Within HSE06, Ca incorporated on the Sn sublattice in rutile tin dioxide (charge +1, spin 3/2, about Cs symmetry, nucleus: Ca with 6 O at 2.16 to 2.36 Å, part of the defect, 2.29 Å from the atom with the most spin) (remark: the ground state is unsure; the isotropic part lacks core polarization) is found to have a ⁴³Ca hyperfine tensor eigenvalue of smallest absolute value of 2.76 MHz, an intermediate-magnitude principal value of the ⁴³Ca hyperfine tensor of 2.95 MHz and a principal ⁴³Ca hyperfine coupling largest in magnitude of 3.11 MHz. Ca on Al's site in alpha-Al2O3 (R-3c) (charge +2, spin 3/2, about C3 symmetry, nucleus: Ca with 6 O at 2.16 to 2.27 Å, part of the defect, 4.12 Å from the atom with the most spin) was studied in HSE06 (remark: the ground state is unsure; the isotropic part lacks core polarization), where its ⁴³Ca hyperfine tensor eigenvalue of smallest absolute value equals -9.83 MHz, its intermediate-magnitude principal value of the ⁴³Ca hyperfine tensor equals -12.5 MHz and its principal ⁴³Ca hyperfine coupling largest in magnitude equals -12.5 MHz.